First-principles data

At the ωB97X-D3(BJ) level, the pre-reaction complex of the gas-phase ligand exchange MoH2Cl2 + BH3 → MoH3Cl + BH2Cl (triplet state) shows a Mo–Cl separation for the bond that undergoes scission in the reaction of 2.24 Å, a MBO of the Mo–Cl bond that breaks in the reaction of 1.10, a B–H separation for the bond that undergoes scission in the reaction of 1.28 Å, a MBO of the B–H bond that breaks in the reaction of 0.65, a Mo–H separation for the bond created by the reaction of 1.91 Å and a Mayer bond order of the new Mo–H bond made by the reaction of 0.30.

According to r²SCAN+rVV10 + harmonic transition-state theory on rescaled r²SCAN geometries and vibrations, carbon diffusing interstitially in trigonal Ni2Al3 (space group P-3m1) (highest-D direction, (001) in-plane) (remark: not checked against measurements) has a log10 diffusivity (m²/s, T = 100 °C) of -13.6, a log10 diffusivity (m²/s, T = 400 °C) of -10.6, a log10 diffusivity (m²/s, T = 800 °C) of -9.3 and a common logarithm of the diffusion frequency factor D₀ in m²/s at 400 °C of -7.0.

According to RPBE//rev-vdW-DF2, the dissociation of adsorbed NbI5 into adsorbed NbI4 and adsorbed I on the Si-terminated (10-12) surface of NbSi2 precovered with 5.2 I per nm² (surface cell area 1.53 nm²) (remark: it may split as it lands; only an estimate, as no saddle converged; the reactant is unbound in this method, so this means little; the top lies below the separated reactants or products) has an ETS − EIS, with the adsorbed reactant as initial state of -0.24 eV.

At the binary-encounter-Bethe (BEB) theory on G0W0 levels//ωB97X-D3(BJ) level, gaseous TeCl2 (name: tellurium dichloride) (remark: not checked against measurements) shows an electron energy at the ionization cross section maximum of 61 eV.

According to r2SCAN, an O atom (neighbours Ga at 1.85 Å (which has 5 O), Ga at 1.88 Å (5 O), Ga at 1.94 Å (4 O); 2.62 Å from the defect) at an O vacancy (charge 0; the missing O was bonded to 3 Ga; nearest metals Ga at 1.5 Å, Ga at 1.6 Å, Ga at 2.1 Å, Ga at 3.3 Å and Ga at 3.4 Å) in amorphous In-Ga oxide (In:Ga = 1:5) (remark: such values missed their lab check; a learned potential made the glass) has a C_Q(¹⁷O) of 5.96 MHz and an electric field gradient asymmetry parameter of 0.42.

According to r2SCAN, F diffusion in fcc Al along the Σ3 (111) symmetric tilt grain boundary with tilt axis [1-10] (remark: this method missed its lab check) has a substitutional fluorine energy relative to the most stable fluorine state there of 0.00 eV, an energy of the F–vacancy pair on the Al lattice sites above the F ground-state configuration there of 0.04 eV and an interstitial F energy relative to the most stable F site there of 0.34 eV.

According to PBEsol ΔSCF on r²SCAN+rVV10 geometries, a C atom (bonded to 2 O and C, and to O of the surface) of intact adsorbed CF3COOH on bare monoclinic HfO2(-111) (coverage 0.76 per nm²) (remark: not checked against measurements; at best metastable, as a reacted form is lower; a bond of the surface opens) has a chemical shift ΔEb of the carbon 1s binding energy relative to carbon bonded to 2 oxygen atoms and to carbon in CF3COOH vapour of -1.55 eV.

According to RPBE//r²SCAN+rVV10, the etch step Br2(g) → Br (on a further Ge) + Br (on a further Ge), with the surface's Ge-Ge and Ge-Ge parted, and Ge-H formed (the first reaction of Br2 near the Ge-Ge back bond of (*Ge)GeBr3) on Ge(111), with one H on each top Ge atom (1.25 nm² cell) (remark: not checked against measurements) has an adsorption energy E_ads before reaction (negative = exothermic) of 0.25 eV and an energy of reaction (infinitely separated reactants to product) of 0.29 eV.

At the TASK level, Si on C's site near the interface of nitrided SiO2 on the polar faces of 4H-SiC (5.8 Å into the 4H-SiC from interface 2, the C face, (000-1), of 4H-SiC against nitrided SiO2, at a site bonded to 4 Si) (remark: one site in one model; one charge is only metastable; the same calculation in HSE06 missed its lab check) shows a trap energy ET − EV for the +2/+1 transition, with EV of 4H-SiC of -0.39 eV.

At the harmonic transition-state theory on rev-vdW-DF2 level, the reaction Al(N(CH3)2)3* → Al(N(CH3)2)2* + N(CH3)2* on Al-terminated θ-CuAl2(001) precovered with 2.2 Me-amd per nm² (1.83 nm² cell, Me-amd: N,N'-dimethylacetamidinate) (remark: this method missed its lab check on clean surfaces' barriers; the layer rearranges into a higher form than its reference, and a lower one may exist; the layer has a lower arrangement that the search missed; may be too fast, as any rise to the separated fragments isn't counted) shows a lg(k_fwd/s⁻¹) at 200 °C of 0.9, a lg(k_fwd/s⁻¹) at 300 °C of 3.1 and a lg(k_fwd/s⁻¹) at 400 °C of 4.7.

According to RPBE, titanium grain boundary diffusion in fcc rhodium at the Σ9 (221)[1-10] symmetric tilt GB (remark: the same calculation in r2SCAN missed its lab check) has an activation energy for migration of the Ti–vacancy pair on Rh sites along [1-10] of 0.80 eV, an activation energy for migration of the Ti–vacancy pair on Rh sites along [11-4] of 1.12 eV, a diffusion barrier of the Ti interstitial or interstitialcy along [1-10] of 0.47 eV and a diffusion barrier of the Ti interstitial or interstitialcy along [11-4] of 1.28 eV.

According to r²SCAN ΔSCF on r²SCAN+rVV10 geometries, a Ti atom (in C9H21O3Ti; bonded to 3 O, and to O of the surface) of the adsorbed product of the step O-H* + Ti(OiPr)4 → O-Ti(OiPr)3* + iPrOH on hydroxylated bixbyite In2O3(111) surface with 3.4 bridging OH groups per nm² (adsorbed at an areal density of 0.56/nm²) (remark: not checked against measurements; the product may have lower forms; less sure for a transition metal in a compound) has a core-level Ti 2p3/2 binding-energy shift (relative to Ti bonded to 4 O in gaseous Ti(OiPr)4) of -0.85 eV, an initial-state part of the Ti 2p3/2 shift (relative to Ti bonded to 4 O in gaseous Ti(OiPr)4) of 0.07 eV and a final-state (screening) part of the Ti 2p3/2 shift (relative to Ti bonded to 4 O in gaseous Ti(OiPr)4) of -0.92 eV.

At the PBEsol on HSE06 geometries level, a defect pair of silicon at the arsenic position and an arsenic vacancy in cubic gallium(III) arsenide (charge +1, spin 1/2, about Cs symmetry, nucleus: Ga with 4 As at 2.45 to 2.48 Å, 4.03 Å from the atom with the most spin) (remark: this charge is never the stable one; the isotropic part lacks core polarization) shows a ⁶⁹Ga isotropic hyperfine coupling of 52.7 MHz and an anisotropic part (A∥ − a_iso)/2 of the ⁶⁹Ga hyperfine interaction of 3.65 MHz.

At the HSE06 on r²SCAN geometries level, a Zn atom (bonded to 4 O; 3.13 Å from the defect) at interstitial H (charge +1; as a hydroxyl; nearest metals Zn at 2.4 Å, In at 2.5 Å, In at 2.6 Å, In at 2.7 Å and In at 3.0 Å) in non-crystalline In–Ga–Zn oxide with [In]:[Ga]:[Zn] = 5:1:6 (remark: such values missed their lab check; a learned potential made the glass; the structure isn't a minimum in HSE06) shows an electric quadrupole interaction constant C_Q(⁶⁷Zn) of 14.2 MHz.

According to HSE06 (relaxed in HSE06), vacant O site in amorphous In–Sn oxide (In:Sn = 5:1) (remark: a learned potential made the glass; probably too shallow; leaves out levels buried in the valence band; some of its traps are shallow in r2SCAN, and may ionise in a larger cell) has a SD over sites of the filled KS defect level, q = 0 of 0.17 eV.

At the harmonic transition-state theory on rev-vdW-DF2 level, the reaction Pt(Cp)* + O* → Pt* + cyclo[CH(O)CHCHCHCH]* on Pt(111) (remark: this method missed its lab check on barriers; the saddle is only one stage's, and another may be higher; a much lower path may exist; DFT didn't follow the whole path) shows a log10 of the forward rate constant in site⁻¹ s⁻¹ at 200 °C and unit coverages of -3.2, a log10 of the forward rate constant in site⁻¹ s⁻¹ at 300 °C and unit coverages of -0.6, a log10 of the forward rate constant in site⁻¹ s⁻¹ at 400 °C and unit coverages of 1.2 and a log10(k_rev/s⁻¹) at 300 °C, per site at unit coverages of 3.4.